Simulation summary

compound, case, functional, remark, isotropic hyperfine parameter a(⁶⁹Ga) [MHz], Ga-69 dipolar hyperfine constant A_dip (A∥ = A_iso + 2A_dip) [MHz]
hexagonal GaN, "Mg incorporated on the Ga sublattice, charge 0, spin 1/2, about C1 symmetry, nucleus: Ga with 4 N at 1.91 to 1.96 Å, 1.91 Å from the atom with the most spin, mean of 2 alike, the lower in isotropic coupling's size of 2 such", HSE06, may not be the lowest state of this charge; the cell is far too small for this state; the isotropic part lacks core polarization, -29.1, -0.66